Simulation summary

Within r²SCAN, Cr2RuC2 (space group Cmcm) is found to have a largest atom-resolved magnetic moment of 1.37 μB, a volume magnetization μ0M of 0.00 T, an abs(P(EF)) of 0.0 % and an energetic preference for ferromagnetism over the lowest-lying alternative ordering of -119 meV per magnetic atom.

Within r²SCAN, EuRu2CP (space group Cmcm) is found to have a largest atom-resolved magnetic moment of 6.51 μB, a volume magnetization μ0M of 0.00 T, an abs(P(EF)) of 0.0 % and an energetic preference for ferromagnetism over the lowest-lying alternative ordering of -8 meV per magnetic atom.

LaMgSn (space group Pnma) was studied in r²SCAN, where its largest atom-resolved magnetic moment equals 0.29 μB, its volume magnetization μ0M equals 0.11 T, its abs(P(EF)) equals 29 % and its energetic preference for ferromagnetism over the lowest-lying alternative ordering equals 33 meV per magnetic atom.

Within r²SCAN, potassium tetrafluorocuprate(II) (space group Cmce, no. 64) (remark: the magnetic order is undecided) is found to have a largest atom-resolved magnetic moment of 0.76 μB, a volume magnetization μ0M of 0.11 T and an energetic preference for ferromagnetism over the lowest-lying alternative ordering of 0.0 meV per magnetic atom.

Within r²SCAN, Co15Ni8B6 (space group Fm-3m, no. 225) is found to have a largest atom-resolved magnetic moment of 2.24 μB, a volume magnetization μ0M of 1.09 T, an abs(P(EF)) of 36 % and an energetic preference for ferromagnetism over the lowest-lying alternative ordering of 33 meV per magnetic atom.

Within r²SCAN, ZrTiCo2 (space group Fm-3m, no. 225) is found to have a largest atom-resolved magnetic moment of 1.47 μB, a volume magnetization μ0M of 0.36 T, an abs(P(EF)) of 54 % and an energetic preference for ferromagnetism over the lowest-lying alternative ordering of 22 meV per magnetic atom.

Within DFT-LDA, Co2FeGe (space group Fm-3m, no. 225) is found to have a largest atom-resolved magnetic moment of 2.58 μB, a volume magnetization μ0M of 1.34 T, an abs(P(EF)) of 72 % and an energetic preference for ferromagnetism over the lowest-lying alternative ordering of 59 meV per magnetic atom. In experiments on it, the saturation moment per atom is 1.39 μB (at 4.2 or 5 K).

Y5Ni2Pb (space group Cmcm) was studied in r²SCAN (remark: the magnetic order is undecided), where its largest atom-resolved magnetic moment equals 0.06 μB, its volume magnetization μ0M equals 0.03 T, its abs(P(EF)) equals 21 % and its energetic preference for ferromagnetism over the lowest-lying alternative ordering equals 1 meV per magnetic atom.

Within r²SCAN, Ni5Al (space group P2/m) (remark: the magnetic order is undecided) is found to have a largest atom-resolved magnetic moment of 0.83 μB, a volume magnetization μ0M of 0.00 T, an abs(P(EF)) of 0.0 % and an energetic preference for ferromagnetism over the lowest-lying alternative ordering of -1 meV per magnetic atom.

Within r²SCAN, SmRu2Be2 (space group I4/mmm, no. 139) (remark: 4f moments left out; the magnetic order is undecided) is found to have a largest atom-resolved magnetic moment of 0.20 μB, a volume magnetization μ0M of 0.06 T, an abs(P(EF)) of 30 % and an energetic preference for ferromagnetism over the lowest-lying alternative ordering of 1 meV per magnetic atom.

Within r²SCAN+rVV10, NbFeAs (space group Pnma) is found to have a largest atom-resolved magnetic moment of 1.98 μB, a volume magnetization μ0M of 0.00 T, an abs(P(EF)) of 0.0 % and an energetic preference for ferromagnetism over the lowest-lying alternative ordering of -65 meV per magnetic atom.

chromium(III) oxide chloride (space group Pmmn, no. 59) was studied in r²SCAN+U+rVV10 (remark: the magnetic order is undecided), where its largest atom-resolved magnetic moment equals 2.46 μB, its volume magnetization μ0M equals 0.74 T and its energetic preference for ferromagnetism over the lowest-lying alternative ordering equals 0.0 meV per magnetic atom.